Calculated properties

[RPBE on r²SCAN geometries] (-111) facet of monoclinic HfO2, bare before replacement of O by 2 F at 0.8 nm⁻², recoil ejection of HfF2 from the surface, whole HfF2 group kicked away from the surface along its normal, ligands shared with neighbours included, 5 Hf-O and 3 F-Hf surface bonds, Hf 1.23 Å below the topmost atom, 1.31 nm² slab cell at 0 K (remark: not checked against measurements): frozen-atom removal energy (to take neutral HfF2 far away with every atom frozen) = 18.30 eV
[DFT (r2SCAN)] Nb-site Au in amorphous Ni60Nb40, mean across local environments, one per site (remark: a learned potential made the glass): Bader charge of Au = -0.91 e, Bader volume of Au = 19.9 Å³, magnetic moment of Au = 0 μB, distance from Au to its nearest atom = 2.64 Å
[r²SCAN+rVV10] ordered AlSb0.75As0.25 (P-43m), interstitial B, alloy with an ordered atomic arrangement (remark: the spin is unsure; a lower state may be missing): unpaired electrons (charge +1) = 0.0, unpaired electrons (charge 0) = 1, unpaired electrons (charge -1) = 0.0, local moment on the B atom (charge 0, in its PAW sphere) = 0.03 μB
[PBEsol on HSE06 geometries] alpha-aluminum oxide, C on the O site adjacent to Si on the Al site, charge +2, spin 1/2, about C1 symmetry, nucleus: C with 1 O at 1.53 Å, 1 Si at 1.87 Å and 2 Al at 2.07 to 2.09 Å, part of the defect and with the most spin: isotropic ¹³C hyperfine coupling a = 58.7 MHz, axial ¹³C hyperfine coupling b (A∥ = a + 2b) = 65.5 MHz, net spin on the atom (in its Voronoi cell) = 0.639 electrons
[DD-RSH-CAM] ordered inverse spinel zinc orthostannate (P4_122), Ba on the Sn site: zero phonon line (hole capture at charge -1) = 2.63 eV, relaxation energy (hole capture at charge -1) = 1.11 eV, mean phonon energy (hole capture at charge -1) = 46 meV, lower bound on the Huang Rhys factor (hole capture at charge -1) = 24.0, classical barrier to nonradiative capture (hole capture at charge -1) = 0.52 eV, emission peak if radiative (hole capture at charge -1) = 1.52 eV
[PBEsol ΔSCF on r²SCAN+rVV10 geometries] α-cristobalite SiO2(101) containing 4.9 Si–H bonds per nm², O atom (in C5H9O2; bonded to H and C; donating an H bond to O) of reacted acetylacetone (enol) (turned into C5H9O2 (with H from the slab, on Si)), coverage 0.61 × 10¹⁴ cm⁻² (remark: not checked against measurements; other products may be lower): core-level O 1s binding-energy shift (relative to O bonded to H and C in gaseous Hacac) = -0.66 eV
[r²SCAN+rVV10] a-GeSe2, reaction Ge-Se + HCl → Ge-Cl + H-Se of one molecule with one Ge-Se bond, single typical site, bond length 2.36 Å, target Ge coordination: 4 Se, leaving Se coordination: 2 Ge, bond angle at Se: 102°, molecule alongside but not yet reacted (remark: a learned potential made the glass): distance from the attacked Ge to the leaving Se = 2.38 Å, distance from the attacked Ge to the molecule's Cl = 3.42 Å, distance from the molecule's Cl to the transferred H = 1.35 Å, distance from the leaving Se to the transferred H = 3.31 Å
[DFT (r2SCAN)] polar orthorhombic (Pca21) Hf0.5Zr0.5O2 with Sc on 6.25% of the cation sites and Cl on 3.12% of the anion sites, stress-free, one quasi-random Hf15Zr15Sc2O62Cl2 cell (remark: not checked against measurements): mean optical permittivity = 4.91
[HISS] a Ga vacancy near the interface of pseudomorphic Al0.25Ga0.75N on GaN(0001), 1.6 Å into the GaN from interface 2, the N face, (000-1), of GaN against Al0.25Ga0.75N, at a site bonded to 4 N, Fermi level at the VBM of GaN, against α-Ga (remark: one site in one model; a broken-symmetry spin state; a hybrid's energy for a metal is a doubtful reference; not checked against measurements): formation energy (charge +1) = 6.73 eV
[a mean-field microkinetic model on r²SCAN+rVV10//rev-vdW-DF2 (worse than guessing on published processes)] thermal Ru ALD on Ru(0001) using sequential pulses of (ethylbenzene)(1,3-butadiene)Ru(0), HI and H2, doses: 10 Pa for 2 s then 100 Pa for 10 s then 100 Pa for 10 s, with 5 s purges, PhEt: ethylbenzene (remark: this model missed its lab check; the precursor already loosens a ligand as it lands; the model has no sink for the precursor's carbon, so any that stays limits growth; self-limited growth): net Ru growth per cycle (400 °C) = 1.4 atoms/nm²
[PBEsol ΔSCF on r²SCAN geometries] silicon, Te on a lattice site adjacent to Te on a lattice site, charge 0, atom: Si with 3 Si at 2.33 to 2.34 Å and 1 Te at 2.58 Å, 2.6 Å from the defect (remark: such values missed their lab check; one k-point can split like atoms by about 0.3 eV; the frozen core may make Si's shifts 10 to 20% too large; less sure, as charge may have moved towards the hole): core-level Si 2p binding-energy shift (relative to the perfect crystal) = 0.45 eV
[rev-vdW-DF2] adsorbate-free Co(0001) surface, ordered monolayer of the phosphonic acid C18H39O3P (R-PO(OH)2 → RPO3* + H2, R = octadecyl), Γ = 4.76 molecules nm⁻², 1/cell: number of gauche bonds in the tails = 0 per cell, mean number of bonds to the surface = 6 per molecule, mean bond length from the molecule's O to the surface's Co = 2.10 Å
[r²SCAN with HSE06 band edges] PbZrO3 (Pbam), interstitial P (remark: a lower state may be missing): zero phonon line (electron capture at charge +4) = 2.22 eV, relaxation energy (electron capture at charge +4) = 0.92 eV, mean phonon energy (electron capture at charge +4) = 64 meV, lower bound on the Huang Rhys factor (electron capture at charge +4) = 14.4, classical barrier to nonradiative capture (electron capture at charge +4) = 0.46 eV, emission width at 300 K (electron capture at charge +4) = 0.62 eV
[PBE0-D3(BJ) on r²SCAN+rVV10 geometries] a-GeSe, reaction Ge-Ge + H2 → Ge-H + H-Ge of one molecule with one Ge-Ge bond, for cleavage of one 2.7 Å bond chosen for its low TS energy, with attack on Ge bound to 3 Se and 1 Ge, the leaving-group Ge joined to 2 Se and 2 Ge at 101°, 113° and 127° to the cleaved bond (remark: barely checked against measurements; a learned potential made the glass; other bonds change too; probably about 0.2 eV too low, to judge by coupled cluster on molecules): transition-state energy (relative to the free gas and the empty glass) = 0.55 eV, activation barrier (from the molecule's lowest state beside the bond) = 0.22 eV
[DFT (r2SCAN)] amorphous InGaZnO4 of low density (4.75 g/cm³), In atom (neighbours O at 1.99, 2.15, 2.16 and 2.26 Å; H at 1.84 Å; nearest metal Ga at 3.01 Å; 1.84 Å from the defect) at an O vacancy holding one H (charge 0; as H on metal; the missing O was bonded to 2 In and 1 Zn; nearest metals In at 2.1 Å, Zn at 2.5 Å, In at 2.5 Å, Zn at 2.6 Å and Zn at 3.7 Å) (remark: a learned potential made the glass; this form is never the stable one in HSE06): net s spin on the atom (in its PAW sphere) = 0.004 electrons, net p spin on the atom (in its PAW sphere) = 0.004 electrons, net d spin on the atom (in its PAW sphere) = 0.002 electrons
[DFT (LDA)] Zn-substituted polar orthorhombic Hf0.5Zr0.5O2 with Zn on 3.12% of cation sites and 1.56% of the O sites vacant to compensate it, (001) thin film, in-plane biaxial strain +2%, one Zr16Hf15ZnO63 quasirandom supercell, homogeneous ferroelectric switching along the Pbcm path in which O²⁻ penetrates the cation planes (remark: not checked against measurements): switching barrier = 139.0 meV per formula unit, energy of the reversed state relative to the start, with the dopants left in place = 0.4 meV per formula unit, spontaneous polarization (half the charge switched along c) = 67.8 μC/cm²